{"compound": "SiO2 on Si0.5Ge0.5(001) coherently strained to Si", "system": "Si dangling bond (backed by two Si and one Ge, a centre of the Pb family) with B in place of the Si near the interface, Si0.5Ge0.5 side of interface 1, d = 0.9 Å", "method": "HSE06 hybrid DFT", "remark": "one site in one model", "net spin moment, q = 0 [μ_B]": 0.00, "nearest-neighbour distance of the B atom (B–Si), q = 0 [Å]": 1.971, "intrinsic atomic orbital (IAO) partial charge of B in charge state 0 [e]": -0.50}
{"compound": "monolayer phosphorene (free-standing) containing S_P", "method": "HSE06 hybrid DFT", "remark": "such values missed their lab check", "(+/0) defect level above the top of the valence band [eV]": 0.31, "(+/0) defect level below the bottom of the conduction band [eV]": 1.28, "(+1/0) transition level referenced to vacuum [eV]": -5.15}
{"compound": "wurtzite AlN with Lu on 8.33% of the cation sites", "system": "(0001) film at 0% biaxial strain, one quasi-random Al44Lu4N48 cell, single domain", "method": "r2SCAN+rVV10", "remark": "not checked against measurements", "stiffness coefficient C11 [GPa]": 368, "stiffness coefficient C12 [GPa]": 142, "stiffness coefficient C13 [GPa]": 117, "stiffness coefficient C33 [GPa]": 330, "stiffness coefficient C44 [GPa]": 113}
{"compound": "bixbyite indium sesquioxide", "system": "pair made of nitrogen substituting for oxygen and fluorine at an interstitial site (N_O–F_i), charge -1, spin 1/2, about C1 symmetry, nucleus: N with 3 In at 2.13 to 2.19 Å, part of the defect and with the most spin", "method": "HSE06 hybrid DFT", "remark": "a lower, rearranged state exists", "integrated p spin density inside the atomic PAW sphere [electrons]": 0.531}
{"compound": "amorphous InGaZnO4", "system": "O atom (neighbours Ga at 1.83 Å (which has 4 O), Zn at 1.93 Å (3 O), Zn at 2.01 Å (4 O); 3.04 Å from the defect) at interstitial H (charge -1; as H on metal; nearest metals Zn at 1.7 Å, Zn at 1.7 Å, Ga at 2.8 Å, Zn at 3.4 Å and Ga at 3.5 Å)", "method": "HSE06 on r2SCAN geometries", "remark": "such values missed their lab check; a learned potential made the glass; usually not the lowest form at this charge; includes a lasting rearrangement of the glass", "¹⁷O quadrupole coupling constant (C_Q) [MHz]": 4.99, "quadrupolar asymmetry parameter ηQ": 0.64}
{"compound": "gas-phase reaction Si(NHEt)(NMe2)3 → SiH(NMe2)3 + HN=CHMe", "method": "CCSD(T)//PBE0-D3(BJ)", "remark": "not checked against measurements", "ΔH‡_298K for a single step [kJ/mol]": 320.8}
{"compound": "amorphous indium gallium zinc oxide with an atomic ratio of In:Ga:Zn = 5:1:6", "system": "O atom (bonded to 2 In and 2 Zn; 2.62 Å from the defect) at an O vacancy holding two H (charge +2; as one H on metal and a hydroxyl; the missing O was bonded to 2 In and 1 Ga; nearest metals Ga at 1.7 Å, In at 2.1 Å, Zn at 3.2 Å, In at 3.3 Å and Zn at 3.4 Å)", "method": "r2SCAN meta-GGA", "remark": "such values missed their lab check; a learned potential made the glass; the sign means little, as η is near 1", "¹⁷O quadrupole coupling constant (C_Q) [MHz]": 2.15, "quadrupolar asymmetry parameter ηQ": 0.98}
{"compound": "gas-phase ligand exchange between Al(CH3)2Cl and Al(C2H5)3 to form Al(C2H5)(CH3)2 and Al(C2H5)2Cl", "method": "collision theory for hard spheres 5 Å across", "remark": "not checked against measurements; no saddle was found, and the real rate may be far lower", "log10 of an upper limit on the rate constant (cm³ molecule⁻¹ s⁻¹) at 100 °C in the high-pressure limit": -9.6, "log10 of an upper limit on the rate constant (cm³ molecule⁻¹ s⁻¹) at 200 °C in the high-pressure limit": -9.6, "log10 of an upper limit on the rate constant (cm³ molecule⁻¹ s⁻¹) at 300 °C in the high-pressure limit": -9.5, "log10 of an upper limit on the rate constant (cm³ molecule⁻¹ s⁻¹) at 400 °C in the high-pressure limit": -9.5}
{"compound": "gas-phase ion-pair formation e⁻ + Cu(acac)(C2H4) → Cu(C2H4)⁺ + acac⁻ + e⁻", "system": "acac: acetylacetonato", "method": "r2SCAN-D4//ωB97X-D3(BJ)", "remark": "not checked against measurements", "thermochemical threshold Eth(0 K) [eV]": 8.41}
{"compound": "gas-phase reaction Si(OtBu)4 + H2S → Si(OtBu)3(SH) + tBuOH", "method": "ωB97M-V", "remark": "not checked against measurements; the barrier from the reactants' complex may be much higher", "enthalpy of activation, ΔH‡, at T = 298 K for a single step, with separated reactants as the zero of enthalpy [kJ/mol]": 166.6, "apparent Gibbs free energy barrier of the single step at 298 K and 1 bar, relative to infinitely separated reactants [kJ/mol]": 216, "apparent Gibbs free energy barrier of the single step at 500 K and 1 bar, relative to infinitely separated reactants [kJ/mol]": 249, "apparent Gibbs free energy barrier of the single step at 700 K and 1 bar, relative to infinitely separated reactants [kJ/mol]": 280, "entropy change from separated reactants to the transition state of one step (298 K, 1 bar) [J/(mol K)]": -166}
{"compound": "BF(NH2)⁻ formation by electron attachment to gas-phase BF2(NH2) with loss of a neutral fluorine atom", "method": "PBE0-D3(BJ)//ωB97X-D3(BJ)", "remark": "not checked against measurements", "thermochemical threshold Eth(0 K) [eV]": 6.84}
{"compound": "the gas-phase reaction NiMe2(cod) → NiMe2 + cod", "system": "cod: 1,5-cyclooctadiene", "method": "PBE0-D3(BJ)", "remark": "not checked against measurements; a ground state's spin is unsure", "bond-breaking enthalpy at 298 K [kJ/mol]": 143.3, "reaction entropy at a temperature of 298 K and a pressure of 1 bar [J/(mol K)]": 224}
{"compound": "baddeleyite-type hafnium dioxide", "system": "boron at an interstitial site (B_i), defect charge 0, electron spin 1/2, point symmetry ~C1", "method": "DD-PBE0 on HSE06 geometries", "remark": "this charge is never the stable one", "combined contribution of all boron atoms to the net spin magnetisation [electrons]": 0.41, "combined contribution of all hafnium atoms to the net spin magnetisation [electrons]": 0.28, "combined contribution of all oxygen atoms to the net spin magnetisation [electrons]": 0.30}
{"compound": "the reaction Al(CH3)2ClI* → Al(CH3)ClI* + CH3* on Al-terminated Al3Ta(110)", "method": "rev-vdW-DF2", "remark": "the barrier may be too low, as DFT didn't follow the whole path", "Al–C distance in the transition state, breaking bond [Å]": 2.66, "imaginary frequency of the transition state (magnitude, rigid slab) [cm⁻¹]": 25, "q_ads(TS), net Bader charge [e]": -1.39, "ZPE correction to Ea,fwd [eV]": 0.00}
{"compound": "CH3C(C)C* → CH2C(C)C* + H* on Ru(10-15)", "method": "optB88-vdW//rev-vdW-DF2", "remark": "the same calculation in rev-vdW-DF2 missed its lab check", "transition-state energy relative to the adsorbed reactant [eV]": 0.68}
{"compound": "orthorhombic Al2LuNi", "space_group": "Cmcm", "system": "r²SCAN geometry, a < c < b setting", "method": "r2SCAN meta-GGA", "Sharvin conductance per unit area through the (111) plane [×10¹⁵ S/m²]": 0.508}